Task: estimate the DFT-PBEsol result for polar orthorhombic ZrO2 whose cation sites are 3.12% Y and 3.12% Gd, with 1.56% of the O sites vacant to compensate (no applied stress, random alloy modelled by one Zr30YGdO63 SQS, single-domain, axis convention: 1 the longest axis, 3 parallel to P on the fluorite-referenced branch) (remark: not checked against measurements).
Answer: d33 piezoelectric coefficient -2.6 pm/V, d31 piezoelectric coefficient -1.2 pm/V, d32 piezoelectric coefficient -3.4 pm/V, d15 piezoelectric coefficient -2.6 pm/V, d24 piezoelectric coefficient 9.7 pm/V and film piezoelectric modulus d33,f under substrate clamping, along c -4.13 pm/V

Q: What does DFT-r2SCAN give for wurtzite GaN with 2.08% of the anions replaced by P (unstrained single-domain Ga48PN47 supercell) (remark: the same calculation in r2SCAN+rVV10 missed its lab check)?
A: The d33 piezoelectric coefficient is 2.3 pm/V, the d31 piezoelectric coefficient is -1.2 pm/V, the d15 piezoelectric coefficient is -2.8 pm/V and the film piezoelectric modulus d33,f under substrate clamping, along c is 1.76 pm/V.

Q: What does DFT-HSE06 give for polar orthorhombic (Pca21) HfO2 with Tm on 6.25% of the cation sites and compensating vacancies on 1.56% of the O sites (stress-free, one quasi-random Hf30Tm2O63 cell, single domain, axis 1 the long one and 3 along the polarization as counted from fluorite) (remark: not checked against measurements)?
A: The d33 piezoelectric coefficient is -1.5 pm/V, the d31 piezoelectric coefficient is -3.4 pm/V, the d32 piezoelectric coefficient is -1.6 pm/V, the d15 piezoelectric coefficient is -3.2 pm/V, the d24 piezoelectric coefficient is 5.6 pm/V and the film piezoelectric modulus d33,f under substrate clamping, along c is -2.93 pm/V.

Task: estimate the DFT-HSE06 result for wurtzite AlN with Sr on 25% of the cation sites and Ge on 25% of the cation sites (stress-free, one quasi-random Al24Sr12Ge12N48 cell, single domain) (remark: the same calculation in r2SCAN+rVV10 missed its lab check).
Answer: d33 piezoelectric coefficient 4.0 pm/V, d31 piezoelectric coefficient -2.0 pm/V, d15 piezoelectric coefficient -3.2 pm/V and film piezoelectric modulus d33,f under substrate clamping, along c 2.60 pm/V

Task: estimate the r²SCAN+rVV10 result for Hf0.25Zr0.75O2:Ti (Pca2₁, Ti on 6.25% of cation sites) (no applied stress, random alloy modelled by one Zr23Hf7Ti2O64 SQS, single-domain, axis convention: 1 the longest axis, 3 parallel to P on the fluorite-referenced branch) (remark: not checked against measurements).
Answer: d33 piezoelectric coefficient -2.9 pm/V, d31 piezoelectric coefficient -5.9 pm/V, d32 piezoelectric coefficient -3.2 pm/V, d15 piezoelectric coefficient -5.5 pm/V, d24 piezoelectric coefficient 7.7 pm/V and film piezoelectric modulus d33,f under substrate clamping, along c -5.28 pm/V

Q: What does DFT-r2SCAN give for Tb-doped polar orthorhombic ZrO2 (Pca2₁) with Tb on 18.8% of cation sites and charge-compensating vacancies on 4.69% of O sites (no applied stress, random alloy modelled by one Zr26Tb6O61 SQS, single-domain, axis convention: 1 the longest axis, 3 parallel to P on the fluorite-referenced branch) (remark: not checked against measurements; the polar phase is strongly distorted; a more distorted form of the stress-free polar phase is lower)?
A: The d33 piezoelectric coefficient is -0.4 pm/V, the d31 piezoelectric coefficient is 1.5 pm/V, the d32 piezoelectric coefficient is -1.6 pm/V, the d15 piezoelectric coefficient is 3.4 pm/V, the d24 piezoelectric coefficient is 12.7 pm/V and the film piezoelectric modulus d33,f under substrate clamping, along c is -0.56 pm/V.

Q: What does r²SCAN+rVV10 give for polar orthorhombic (Pca21) Hf0.5Zr0.5O2 with Zn on 6.25% of the cation sites and W on 6.25% of the cation sites (no applied stress, random alloy modelled by one Hf14Zr14Zn2W2O64 SQS, single-domain, axis convention: 1 the longest axis, 3 parallel to P on the fluorite-referenced branch) (remark: not checked against measurements)?
A: The d33 piezoelectric coefficient is -2.3 pm/V, the d31 piezoelectric coefficient is -5.0 pm/V, the d32 piezoelectric coefficient is -2.1 pm/V, the d15 piezoelectric coefficient is -3.8 pm/V, the d24 piezoelectric coefficient is 8.1 pm/V and the film piezoelectric modulus d33,f under substrate clamping, along c is -4.31 pm/V.

Q: What does r²SCAN+rVV10 give for polar orthorhombic (Pca21) Hf0.5Zr0.5O2 with Ba on 3.12% of the cation sites and W on 3.12% of the cation sites (no applied stress, random alloy modelled by one Hf15Zr15BaWO64 SQS, single-domain, axis convention: 1 the longest axis, 3 parallel to P on the fluorite-referenced branch) (remark: not checked against measurements)?
A: The d33 piezoelectric coefficient is -3.2 pm/V, the d31 piezoelectric coefficient is -6.3 pm/V, the d32 piezoelectric coefficient is -1.5 pm/V, the d15 piezoelectric coefficient is -4.0 pm/V, the d24 piezoelectric coefficient is 8.5 pm/V and the film piezoelectric modulus d33,f under substrate clamping, along c is -5.38 pm/V.

Q: What does r²SCAN+rVV10 give for polar orthorhombic (Pca21) Hf0.5Zr0.5O2 with Zn on 3.12% of the cation sites and W on 3.12% of the cation sites (stress-free, one quasi-random Hf15Zr15ZnWO64 cell, single domain, axis 1 the long one and 3 along the polarization as counted from fluorite) (remark: not checked against measurements)?
A: The d33 piezoelectric coefficient is -2.4 pm/V, the d31 piezoelectric coefficient is -4.4 pm/V, the d32 piezoelectric coefficient is -2.2 pm/V, the d15 piezoelectric coefficient is -3.5 pm/V, the d24 piezoelectric coefficient is 7.3 pm/V and the film piezoelectric modulus d33,f under substrate clamping, along c is -4.34 pm/V.

Task: estimate the DFT-HSE06 result for polar orthorhombic (Pca21) HfO2 with Sc on 12.5% of the cation sites and W on 6.25% of the cation sites (no applied stress, random alloy modelled by one Hf26Sc4W2O64 SQS, single-domain, axis convention: 1 the longest axis, 3 parallel to P on the fluorite-referenced branch) (remark: not checked against measurements).
Answer: d33 piezoelectric coefficient -2.2 pm/V, d31 piezoelectric coefficient -8.2 pm/V, d32 piezoelectric coefficient -1.5 pm/V, d15 piezoelectric coefficient -7.2 pm/V, d24 piezoelectric coefficient 4.4 pm/V and film piezoelectric modulus d33,f under substrate clamping, along c -4.17 pm/V

Q: What does DFT (LDA) give for wurtzite GaN co-doped with Be (16.7% of cation sites) and Ge (16.7% of cation sites) (zero stress, single Ga32Be8Ge8N48 SQS, monodomain state) (remark: the same calculation in r2SCAN+rVV10 missed its lab check)?
A: The d33 piezoelectric coefficient is 2.2 pm/V, the d31 piezoelectric coefficient is -1.2 pm/V, the d15 piezoelectric coefficient is -2.5 pm/V and the film piezoelectric modulus d33,f under substrate clamping, along c is 1.67 pm/V.

Q: What does DFT-HSE06 give for wurtzite GaN co-doped with Zn (25% of cation sites) and Ge (25% of cation sites) (zero stress, single Ga24Zn12Ge12N48 SQS, monodomain state) (remark: the same calculation in r2SCAN+rVV10 missed its lab check)?
A: The d33 piezoelectric coefficient is 2.4 pm/V, the d31 piezoelectric coefficient is -1.3 pm/V, the d15 piezoelectric coefficient is -2.9 pm/V and the film piezoelectric modulus d33,f under substrate clamping, along c is 1.80 pm/V.